DFT results

CuMg₂GaS₄ (Pmn2₁, no. 31); r2SCAN+rVV10; formation energy: -1.16 eV/atom
LiMg3VO5 (Cm); r2SCAN+U; magnetic moment: 0.00 μB/atom